When AlBN2 in Cm (ε_biax = -0.5% in the (100) plane) is calculated with r2SCAN+rVV10, the maximum first-shell B–neighbour separation r_max is 1.503 Å and the strain along the (100) plane normal is 0.392 %. When SiSn in R3m is calculated with HISS, the theoretical bandgap energy is 1.22 eV.